First-principles data

| formula | space group | system | experimental value | theory | remark | result |
|---|---|---|---|---|---|---|
| monoclinic Sb₆SSe₄Te₄ | Cm, monoclinic | neutral vacant selenium site (Va_Se) (3-fold site), relative to the pure elements, supercell of 30 atoms | - | r2SCAN+D3(BJ) | - | energy of formation 1.52 eV |
| monoclinic HfZrSe₂Te₂ | C2/m, monoclinic | 2D form, layer count 2 | - | rev-vdW-DF2 | - | calculated band gap Eg 0.00 eV |
| orthorhombic Au₃Bi | Pmmn, orthorhombic | (100) face, film thickness 7.0 Å | - | DFT-PBE | - | surface formation energy 0.69 J m-2 |
| 2H-MoTe2 | P63/mmc | I substituting for Te, 1 in 16 | - | rev-vdW-DF2 | - | energy of substitution 0.59 eV |
| L12 Fe₃Ga | Pm-3m, cubic | - | Fe3Ga (Fm-3m): ordered moment 2.18 μB (for Fe, 298 K, site D) | WC | - | electronic density of states near the Fermi level (within about 0.2 eV) 0.533 states/eV per atom; average electron speed at the Fermi level 2.609 10⁵ m/s; spin polarization P close to the Fermi level -7.22 %; maximum local spin moment 2.326 Bohr magnetons |
| briartite (Cu₂FeGeS₄) | - | neutral vacant copper site (Va_Cu), relative to the pure elements, supercell of 32 atoms | - | PET-OMat-S (machine-learned potential) | not the ground state | energy of formation 0.39 eV |
| trigonal GaInAsBi | P3m1, trigonal | (11-20) face, film thickness 8.7 Å | - | PBE+D3(BJ) | - | ionization potential (IP) 4.55 eV |
| tetragonal Pt₅InAs | P4/mmm, tetragonal | - | - | DFT-PBE | - | electronic density of states near the Fermi level (within about 0.4 eV) 0.253 states/eV per atom |